First-principles data

## chromium copper telluride CrCuTe4 (P2/m, No. 10), (100) in-plane biaxial strain of -3%
HSE06 results
net moment: 0.50 μB per atom

## ScAgZn2 (Fm-3m)
r2SCAN-L results
density of states within about 0.2 eV of the Fermi level: 0.393 states/eV per atom
mean Fermi velocity: 5.797 10⁵ m/s

## NaIn3P2Te2 (P-4m2, No. 115)
r2SCAN+rVV10 results
calculated smallest direct gap: 0.881 eV

## indium gallium zinc oxide InGaZnO4 (R3m, No. 160), (0001) in-plane biaxial strain of -1%
PBEsol+D3(BJ) results
calculated smallest direct gap: 1.190 eV
observed: unstrained InGaZnO4 (R-3m): band gap = 3.5 eV (single crystal)

## barium copper phosphide BaCu2P2 (I4/mmm, No. 139)
r2SCAN results
energy of formation: -0.64 eV per atom

## calcium molybdenum sulfide CaMoS4 (I41/a, No. 88)
MS2 results
hole mass (harmonic mean over directions): 1.084 m_e

## As2TeSeCl2 (P-1)
optB88-vdW results
remark: doubtful: the cell and its end members may not have kept one structure
energy of mixing from AsSeCl and AsTeCl in the C2/m structure: 4.608 meV/atom

## HfTi2AlB (P4/mmm)
HSEsol results
density of states within about 0.2 eV of the Fermi level: 0.414 states/eV per atom